- PbBi2S4 (R-3m): r2SCAN+rVV10 elastic constant C13 22.95 GPa, elastic constant C33 42.39 GPa, elastic constant C44 21.84 GPa, Poisson's ratio (Hill average) 0.251
- LiAgScAlS4 (I-4): GGA-PBEsol elastic constant C13 46.24 GPa, elastic constant C33 64.18 GPa, elastic constant C44 15.93 GPa, Poisson's ratio (Hill average) 0.384, longitudinal speed of sound in a polycrystal 4.805 km/s, transverse speed of sound in a polycrystal 2.087 km/s
- Pd2AsTe (P-6m2): r²SCAN elastic constant C13 94.60 GPa, elastic constant C33 155.6 GPa, elastic constant C44 20.77 GPa, Poisson's ratio (Hill average) 0.413, longitudinal speed of sound in a polycrystal 4.079 km/s, transverse speed of sound in a polycrystal 1.568 km/s
- K2NiCoH6 (P-3m1): GGA-PBEsol elastic constant C13 3.49 GPa, elastic constant C33 202.8 GPa, elastic constant C44 7.34 GPa, largest spin moment on one atom 0.153 μB, Poisson's ratio (Hill average) 0.272, longitudinal speed of sound in a polycrystal 4.539 km/s
- Mg3Zn4Se7 (R3m): GGA-PBEsol elastic constant C13 35.79 GPa, elastic constant C33 101.0 GPa, elastic constant C44 15.99 GPa, Poisson's ratio (Hill average) 0.337, longitudinal speed of sound in a polycrystal 4.365 km/s, transverse speed of sound in a polycrystal 2.167 km/s
- Zn2SeO (P-4m2): DFT-LDA elastic constant C13 93.26 GPa, elastic constant C33 112.9 GPa, elastic constant C44 24.95 GPa, Poisson's ratio (Hill average) 0.385, longitudinal speed of sound in a polycrystal 4.966 km/s, transverse speed of sound in a polycrystal 2.150 km/s
- Al2PAs (R-3m): GGA-PBEsol elastic constant C13 34.66 GPa, elastic constant C33 157.8 GPa, elastic constant C44 30.59 GPa, Poisson's ratio (Hill average) 0.273, Vickers hardness (empirical estimate) 5.779 GPa, longitudinal speed of sound in a polycrystal 6.425 km/s
- WMoNi2 (P4/mmm), on the lattice of WMoRu2: r²SCAN elastic constant C13 107.0 GPa, elastic constant C33 210.1 GPa, elastic constant C44 102.2 GPa, Poisson's ratio (Hill average) 0.296, longitudinal speed of sound in a polycrystal 4.637 km/s, transverse speed of sound in a polycrystal 2.497 km/s
- LiHg2AlSe4 (I-4): r²SCAN elastic constant C13 36.77 GPa, elastic constant C33 57.58 GPa, elastic constant C44 22.05 GPa, Poisson's ratio (Hill average) 0.332, longitudinal speed of sound in a polycrystal 3.337 km/s, transverse speed of sound in a polycrystal 1.675 km/s
- wurtzite mercuric sulfide: GGA-PBEsol elastic constant C13 44.92 GPa, elastic constant C33 92.39 GPa, elastic constant C44 12.50 GPa, Poisson's ratio (Hill average) 0.409, longitudinal speed of sound in a polycrystal 3.150 km/s, transverse speed of sound in a polycrystal 1.234 km/s [expt.: HgS (cinnabar, P3121): longitudinal speed of sound = 2.4 km/s, transverse speed of sound = 1.27 km/s]
- molybdenum(IV) sulfide (R-3m): GFN1-xTB (tight binding) (remark: doubtful: it relaxed to a cell whose proportions differ from the given one's by over 8%) elastic constant C13 19.10 GPa, elastic constant C33 74.60 GPa, elastic constant C44 2.65 GPa, Poisson's ratio (Hill average) 0.361
- YGaCO (R-3m): GGA-PBEsol elastic constant C13 95.98 GPa, elastic constant C33 252.3 GPa, elastic constant C44 89.62 GPa, Poisson's ratio (Hill average) 0.240, longitudinal speed of sound in a polycrystal 7.064 km/s, transverse speed of sound in a polycrystal 4.132 km/s
- delta1-molybdenum mononitride: GGA-PBEsol elastic constant C13 240.8 GPa, elastic constant C33 782.2 GPa, elastic constant C44 133.6 GPa, Poisson's ratio (Hill average) 0.289, longitudinal speed of sound in a polycrystal 8.253 km/s, transverse speed of sound in a polycrystal 4.498 km/s
- Hf2ReRh (P4/mmm), on the lattice of Hf2MnRh: r²SCAN elastic constant C13 173.1 GPa, elastic constant C33 427.8 GPa, elastic constant C44 97.62 GPa, Poisson's ratio (Hill average) 0.318, longitudinal speed of sound in a polycrystal 4.991 km/s, transverse speed of sound in a polycrystal 2.579 km/s
- Mg2Co2Ge (P4/mbm): GGA-PBEsol elastic constant C13 52.16 GPa, elastic constant C33 166.4 GPa, elastic constant C44 53.23 GPa, largest spin moment on one atom 0.116 μB, Poisson's ratio (Hill average) 0.291, longitudinal speed of sound in a polycrystal 5.817 km/s
- Ta2Re (I4/mmm), on the lattice of Ta2Cr: HSE elastic constant C13 223.0 GPa, elastic constant C33 496.8 GPa, elastic constant C44 174.5 GPa, Poisson's ratio (Hill average) 0.283, longitudinal speed of sound in a polycrystal 5.400 km/s, transverse speed of sound in a polycrystal 2.972 km/s
- MnCo4Ge6 (I-42m): r²SCAN elastic constant C13 89.94 GPa, elastic constant C33 267.8 GPa, elastic constant C44 85.67 GPa, largest spin moment on one atom 4.363 μB, Poisson's ratio (Hill average) 0.286, longitudinal speed of sound in a polycrystal 5.646 km/s
- Li2MgCdN2 (R3m): GGA-PBEsol elastic constant C13 79.85 GPa, elastic constant C33 147.1 GPa, elastic constant C44 80.00 GPa, Poisson's ratio (Hill average) 0.260, longitudinal speed of sound in a polycrystal 6.313 km/s, transverse speed of sound in a polycrystal 3.595 km/s
- 1T-titanium(IV) selenide: DFT-LDA elastic constant C13 22.77 GPa, elastic constant C33 69.71 GPa, elastic constant C44 22.48 GPa, Poisson's ratio (Hill average) 0.233 [expt.: C33 = 39 GPa (trigonal, single crystal, inelastic neutron scattering), C44 = 14.3 GPa (trigonal, single crystal, inelastic neutron scattering)]
- Mn2Fe3Pt2Ni3 (P4/mmm): r²SCAN (remark: doubtful) elastic constant C13 150.9 GPa, elastic constant C33 257.1 GPa, elastic constant C44 95.36 GPa, largest spin moment on one atom 3.920 μB, Poisson's ratio (Hill average) 0.312, longitudinal speed of sound in a polycrystal 5.008 km/s
- La2Rh4FeBi3 (P-4m2): r²SCAN (remark: not the ground state) elastic constant C13 110.6 GPa, elastic constant C33 153.5 GPa, elastic constant C44 32.84 GPa, largest spin moment on one atom 3.249 μB, Poisson's ratio (Hill average) 0.398, longitudinal speed of sound in a polycrystal 3.677 km/s
- NaGaGeO4 (I-4): PBEsol+D3(BJ) (remark: doubtful: it relaxed to a cell whose proportions differ from the given one's by over 8%) elastic constant C13 38.38 GPa, elastic constant C33 38.91 GPa, elastic constant C44 30.35 GPa, Poisson's ratio (Hill average) 0.290, longitudinal speed of sound in a polycrystal 4.354 km/s, transverse speed of sound in a polycrystal 2.369 km/s
- MnRu3Ga4 (P4/mmm), on the lattice of MnFe3Ga4: GGA-PBEsol elastic constant C13 275.5 GPa, elastic constant C33 431.7 GPa, elastic constant C44 178.0 GPa, largest spin moment on one atom 2.004 μB, Poisson's ratio (Hill average) 0.319, longitudinal speed of sound in a polycrystal 6.735 km/s
- CaPb2S3 (P-3m1): r²SCAN elastic constant C13 43.60 GPa, elastic constant C33 94.15 GPa, elastic constant C44 46.90 GPa, Poisson's ratio (Hill average) 0.258, longitudinal speed of sound in a polycrystal 4.187 km/s, transverse speed of sound in a polycrystal 2.390 km/s